PET-OMat-S (machine-learned potential) gives the point defect B_Hg in cinnabar-type mercury selenide (1 out of 12) a substitution energy of 1.12 eV.
HSE gives the point defect Sb_Ge (site 2 of 3) in Sn3Si4Ge7 [R3] (1 out of 14) (remark: doubtful: differences from other cells or methods may come from unequal k-meshes, smearings or other settings) a substitution energy of 1.07 eV.
r²SCAN predicts that the point defect Cd_Ge in chalcopyrite zinc germanium phosphide [I-42d] (1 out of 8) has a substitution energy of 1.63 eV.
r2SCAN+rVV10 gives the point defect Ge_Sn in Pb4SnSeTe4 [R-3m] (1 out of 4) a substitution energy of 0.68 eV.
LDA predicts that W substituting for As in Ag3AsO4 [P-43n] (1 in 4) (remark: doubtful: it includes the strain energy of another functional's geometry) has a substitution energy of -2.80 eV.
r²SCAN gives the point defect W_V in VAl2B2O7 [R32] (1 out of 4) a substitution energy of 6.11 eV.
optB88-vdW predicts that the point defect Sb_Te in Cs2TeI4 [I4/mmm] (1 out of 4) (remark: doubtful: it includes the strain energy of another functional's geometry) has a substitution energy of -0.02 eV.
vdW-DF2 gives Sr substituting for K (site 1 of 2) in K4Ta3NbO12 [R-3m] (1 in 8) (remark: doubtful: it includes the strain energy of another functional's geometry) a substitution energy of -2.24 eV.